Computed values

rVV10 predicts that WSeTe (space group Cm) (+1.6% biaxial strain in the (001) plane) has a hole mass (harmonic mean over directions) of 1.203 m_e, an energy relative to the unstrained cell of 3.669 meV/atom and a mean in-plane stress, positive in tension of 1.453 GPa. LDA (VWN) predicts that NbWS3Te (space group P3m1, no. 156) (+3% biaxial strain in the (0001) plane) has a density of states within about 0.2 eV of the Fermi level of 0.751 states/eV per atom. WC gives GaAlP2 (space group P3m1) an energy of formation of -0.49 eV per atom. MS2 predicts that BaSrOSe (space group P4/mmm) (at 4 GPa) has a volume of 25.4 Å³ per atom. revTPSS gives WS3 (space group P4/ncc, no. 130) (remark: doubtful: it includes the strain energy of another functional's geometry) an energy of formation of -0.21 eV per atom. Experiment gives Hf0.5Zr0.5O2 (alloy, mixed orthorhombic/tetragonal) a static permittivity of 36 (298 K, 10 nm ALD film, oxygen-rich (10 s ozone dose), 1 kHz, zero bias, small-signal capacitance). GGA-PBEsol gives HfZrO4 (space group Pc, no. 7) a static permittivity of 19.4. GGA-PBE gives LaSO (space group Cmce, no. 64) (+1.5% uniaxial strain along [100], other dimensions held) (remark: doubtful) a hole mass (harmonic mean over directions) of 0.862 m_e. GGA-PBEsol predicts that Ti2PtAl5 (space group P2, no. 3) has an energy of formation of -0.40 eV per atom. GGA-PBEsol gives In3AlN4 (space group Pc, no. 7) (+2% biaxial strain in the (001) plane) a volume of 14.3 Å³ per atom. When Co2MnGa (Fm-3m) is measured, the saturation moment per atom is 1.01 μB (cubic Heusler). r²SCAN predicts that Heusler Co2MnGa (space group Fm-3m) has a net moment of 1.09 μB per atom. MACE-MPA-0 (machine-learned potential) gives GdGa3O6 (space group C2/m, no. 12) an energy of formation of -2.35 eV per atom. GGA-PBE predicts that Cd2CuGeO4 (space group Cm, no. 8) (on the lattice of Mg2CuGeO4) (remark: doubtful: a control may not isolate what it is meant to, or may not be quite as described) has a mean distance to the nearest neighbour of 1.971 Å and a mean distance from the Cd site to its first shell of neighbours of 2.379 Å.